formula  system  functional  remark  result
ZnTe (F-43m) with As on 6.25% of the Te sites (1.1×10²¹ cm⁻³)  periodic array of neutral dopants, at the undoped r2SCAN+rVV10 lattice, no spin-orbit coupling  HSE06 on r²SCAN geometries  not checked against measurements  VBM shift upon doping, with host-core alignment 0.132 eV; band-unfolding weight of the VBM state 97 %; As-projected weight of the valence-band edge 6.5 %; host-core-aligned shift of the conduction band minimum (CBM) with doping 0.004 eV; conduction-band-edge spectral weight after doping 99 %; arsenic character of the conduction band edge 3.5 %
Si3Ge (P-4m2) with S on 6.25% of the Ge sites (7.5×10²⁰ cm⁻³)  ordered alloy, periodic array of neutral dopants, at the undoped r2SCAN lattice, no spin-orbit coupling  TASK on r²SCAN geometries  not checked against measurements; its carriers are neither clearly free nor bound  VBM shift upon doping, with host-core alignment -0.118 eV; band-unfolding weight of the VBM state 95 %; S-projected weight of the valence-band edge 1.8 %
Zr-doped anatase TiO$_2$ (I41/amd) with 6.25% of the Ti sites substituted (1.8×10²¹ cm⁻³)  periodically doped with neutral impurities, r2SCAN cell parameters from before doping, excluding SOC  TASK on r²SCAN geometries  not checked against measurements  VBM shift upon doping, with host-core alignment -0.020 eV; band-unfolding weight of the VBM state 98 %; Zr-projected weight of the valence-band edge 0.2 %; host-core-aligned shift of the conduction band minimum (CBM) with doping 0.038 eV; conduction-band-edge spectral weight after doping 92 %; zirconium character of the conduction band edge 0.7 %
Te-site-doped ZnTe (F-43m) with 5.6×10²⁰ Sb atoms per cm³ (3.12% of that sublattice)  periodic dopant array, charge state q = 0, cell fixed to the undoped r2SCAN+rVV10 lattice, no SOC  LAK on r²SCAN geometries  not checked against measurements  VBM shift upon doping, with host-core alignment 0.159 eV; band-unfolding weight of the VBM state 87 %; Sb-projected weight of the valence-band edge 12 %; host-core-aligned shift of the conduction band minimum (CBM) with doping 0.055 eV; conduction-band-edge spectral weight after doping 96 %; antimony character of the conduction band edge 0.9 %
2H-MoTe$_2$ (space group P63/mmc) with I replacing 2.08% of the Te atoms (5.4×10²⁰ cm⁻³)  ordered uncharged dopants in a bulk layered crystal, r2SCAN+rVV10-optimized lattice of the undoped material, spin-orbit effects ignored  TASK on r²SCAN+rVV10 geometries  not checked against measurements  VBM shift upon doping, with host-core alignment -0.018 eV; band-unfolding weight of the VBM state 99 %; I-projected weight of the valence-band edge 0.1 %; minority-spin VBM minus majority-spin VBM 0.038 eV